Computed values

formula; symmetry; case; functional; computed smallest direct gap [eV]
SiCl3; No. 148; +1.5% shear strain between [1-100] and [11-20]; rev-vdW-DF2; 5.012